- tetragonal ordered ZnS0.8Se0.2 (I-4), neutral S-site vacancy (VS), cell size N_atoms = 30: DFT-PBE mean outward NN displacement Δr around the defect -0.117 angstrom, maximum displacement of a host atom from its unrelaxed position 0.633 angstrom
- monoclinic ordered Ge1.5Si1.5N4 (Pm), neutral Ge-site vacancy (VGe) (site 2 of 3), cell size N_atoms = 28: DFT-PBEsol mean outward NN displacement Δr around the defect 0.066 angstrom, maximum displacement of a host atom from its unrelaxed position 0.146 angstrom
- rhombohedral ordered ZnS0.5Te0.5 (R3m), neutral antisite Zn on the Te sublattice (ZnTe), cell size N_atoms = 28: DFT-PBE mean outward NN displacement Δr around the defect -0.162 angstrom, maximum displacement of a host atom from its unrelaxed position 0.363 angstrom
- trigonal ordered Si0.5Ge0.375Sn0.125 (P3m1), neutral Si-site vacancy (VSi) (next to 1 Ge and 3 Si), cell size N_atoms = 32: DFT-r2SCAN mean outward NN displacement Δr around the defect -0.567 angstrom, maximum displacement of a host atom from its unrelaxed position 2.233 angstrom
- rhombohedral ordered Si0.5Ge0.5 (R3m), neutral Si-site vacancy (VSi) (next to 1 Ge and 3 Si), +2.4% biaxial strain in the (0001) plane (cubic {111}), 32-atom supercell: DFT-PBEsol mean outward NN displacement Δr around the defect -0.547 angstrom, maximum displacement of a host atom from its unrelaxed position 2.131 angstrom
- K2TaNbO6 (P4/mmm), neutral O vacancy (next to 2 Nb), 30-atom cell: DFT-PBEsol mean outward NN displacement Δr around the defect 0.176 angstrom, maximum displacement of a host atom from its unrelaxed position 0.176 angstrom
- cubic Ca3AsCl3 (Pm-3m), neutral Cl-site vacancy (VCl), cell size N_atoms = 28: DFT-r2SCAN mean outward NN displacement Δr around the defect 0.016 angstrom, maximum displacement of a host atom from its unrelaxed position 0.016 angstrom
- orthorhombic TiSiO4 (Cmmm), neutral antisite Si on the Ti sublattice (SiTi), biaxial ε∥ = -2%, (001) plane in the ordered lattice's basis, cell size 24 atoms: DFT-PBE mean outward NN displacement Δr around the defect -0.106 angstrom, maximum displacement of a host atom from its unrelaxed position 0.137 angstrom
- hexagonal FeVTe4 (P-6m2), neutral Fe-site vacancy (v_{Fe}), cell size N_atoms = 24: rev-vdW-DF2 mean outward NN displacement Δr around the defect -0.004 angstrom, maximum displacement of a host atom from its unrelaxed position 0.246 angstrom
- monoclinic Hf2TaNbC4 (P2/m), neutral C-site vacancy (VC) (next to 3 Hf, 1 Nb and 2 Ta), cell size N_atoms = 32: DFT-PBEsol mean outward NN displacement Δr around the defect 0.084 angstrom, maximum displacement of a host atom from its unrelaxed position 0.117 angstrom
- monoclinic KLaC4 (C2), neutral La-site vacancy (VLa), cell size N_atoms = 24: DFT-PBEsol mean outward NN displacement Δr around the defect 0.024 angstrom, maximum displacement of a host atom from its unrelaxed position 1.268 angstrom
- tetragonal Nb2RuPt (P4/mmm), neutral antisite Ru on the Nb sublattice (RuNb), cell size N_atoms = 32: DFT-r2SCAN mean outward NN displacement Δr around the defect -0.079 angstrom, maximum displacement of a host atom from its unrelaxed position 0.209 angstrom